Computed values

1. Hf4Pt3Co in Pm: r²SCAN+rVV10 mean density of states in a window of roughly ±0.2 eV centred on E_F 0.536 states/eV per atom
2. PdPtSi2 in No. 99, -1% uniaxial strain along [100]: DFT-PBEsol mean density of states in a window of roughly ±0.2 eV centred on E_F 0.189 states/eV per atom, ⟨v_F⟩ 7.348 10⁵ m/s, strain energy 0.473 meV atom⁻¹, uniaxial stress (tension positive) -1.022 GPa
3. Tl5Sn3 in P4/mmm: DFT-r2SCAN mean density of states in a window of roughly ±0.2 eV centred on E_F 0.474 states/eV per atom
4. AlTa2V3 in No. 123, on the lattice of V3W2Al: HISS+SOC mean density of states in a window of roughly ±0.2 eV centred on E_F 0.686 states/eV per atom